When the reaction Rh(EtCp)(chd)* → Rh(cyclo[C(CHCH3)CHCHCHCH])(chd)* + H* on Rh(211) (chd: 1,3-cyclohexadiene) is calculated with optB88-vdW//rev-vdW-DF2 (remark: the same calculation in rev-vdW-DF2 missed its lab check), the activation energy from the adsorbed reactant is 0.81 eV and the transition-state level on the energy profile, with the gas-phase reactant as zero is -2.75 eV. When the reaction H2* → 2 H* on Mo(110) precovered with 1.8 CH2CHCH2 per nm² (1.12 nm² cell) is calculated with r²SCAN+rVV10//rev-vdW-DF2 (remark: the same calculation in rev-vdW-DF2 missed its lab check on clean surfaces' barriers), the activation energy from the adsorbed reactant is 0.01 eV, the ETS − E(separately adsorbed products) is 1.24 eV, the transition-state level on the energy profile, with the gas-phase reactant as zero is -0.48 eV and the ΔETS relative to the clean surface (gas-phase reference for both) is -0.03 eV. We ran rev-vdW-DF2 on the reaction cyclo[C(CH2CH3)(O)CHCHCHCH]* → (EtCp)* + O* on Ru(10-15) (remark: this method missed its lab check) and found that its activation energy from the adsorbed reactant is 0.15 eV. When the reaction Ir(Me-amd)(CO)2* → Ir(CH3NC(CH3)NCH2)(CO)2* + H* on Ir(111) (Me-amd: N,N'-dimethylacetamidinate) is calculated with r²SCAN+rVV10//rev-vdW-DF2 (remark: the same calculation in rev-vdW-DF2 missed its lab check; the barrier may be too low, as DFT didn't follow the whole path), the activation energy from the adsorbed reactant is 0.40 eV and the transition-state level on the energy profile, with the gas-phase reactant as zero is -3.56 eV.